When rhombohedral Nb2Si3C5 (R3m, no. 160) is calculated with DFT-r2SCAN (remark: doubtful: two programs disagree under PBEsol), the c-axis lattice parameter is 40.63 Å.
When TaMo2SiC4 (P3m1) is calculated with BLYP (remark: doubtful: it includes the strain energy of another functional's geometry), the formation enthalpy is -0.02 eV atom⁻¹.
We ran r2SCAN+rVV10 on orthorhombic YNi4Al (Cmmm, no. 65) and found that its average volume per atom is 13.7 Å³ per atom.
When rhombohedral Cd4SSeTe2 (R3m, no. 160) is calculated with PET-OMat-S (machine-learned potential) (remark: without LO-TO splitting), the top zone-centre optical mode is 249 cm-1.
When monoclinic Cu2CdGeSSe3 (Cm, no. 8) (at 1 GPa) is calculated with DFT-r2SCAN, the longest S–X distance (X = first-shell neighbor) is 2.558 Å and the relative volume change is -1.445 %.
We ran HISS+SOC on Au2Tl2I3Br5 (P1) (remark: doubtful: it includes the strain energy of another functional's geometry) and found that its mixing enthalpy with respect to C2/m AuTlBr4 and C2/m AuTlI4 is 0.836 meV per atom.
We ran DFT-r2SCAN on tetragonal CaCd2GeSi (I4mm, no. 107) (on the lattice of CaAg2GeSi) and found that its density of states N(E) averaged over approximately EF ± 0.2 eV is 0.356 states/eV per atom, its direction-averaged Drude plasma frequency is 4.396 eV, its basal-plane Drude plasma energy ħω_p is 4.275 eV, its Drude plasma energy ħω_p along the c axis is 4.629 eV, its directionally averaged resistivity–mean free path product is 18.10 10⁻¹⁶ Ω m² and its ab-plane ρ × λ is 20.89 10⁻¹⁶ Ω m².
We ran PET-OMat-S (machine-learned potential) on Ag3TaSSe3 (R3m) and found that its bulk modulus K is 21 GPa.
We ran GAM on La2Zn2AsSbO2 (P4mm) and found that its bulk modulus K is 52 GPa.
When Zr2RuIn (P4/mmm) is calculated with DFT-PBEsol (remark: doubtful), the ⟨vF⟩ is 2.676 10⁵ m/s.
We ran DFT-HSE06 on monoclinic LuScAl4S8 (C2/m, no. 12) and found that its average volume per atom is 19.6 Å³ per atom.
We ran SCAN on WZn2Ga (P4/mmm) and found that its density of states N(E) averaged over approximately EF ± 0.2 eV is 0.470 states/eV per atom and its ⟨vF⟩ is 4.937 10⁵ m/s.
When Ca2SeTe (P4/mmm) is calculated with DFT (LDA), the formation enthalpy is -1.95 eV atom⁻¹.
We ran revTPSS on tetragonal TiPdPtAu (I-4m2, no. 119) and found that its density of states N(E) averaged over approximately EF ± 0.2 eV is 0.394 states/eV per atom and its ⟨vF⟩ is 4.802 10⁵ m/s.
We ran OFR2 on monoclinic Ti5In (P2/m, no. 10) and found that its density of states N(E) averaged over approximately EF ± 0.4 eV is 1.277 states/eV per atom.
We ran DFT-PBEsol on CoNi2Ga (P4/mmm) (-3% uniaxial strain along [001], other dimensions held) and found that its lowest Γ-point phonon frequency excluding acoustic modes (imaginary reported as negative) is 182.5 cm-1.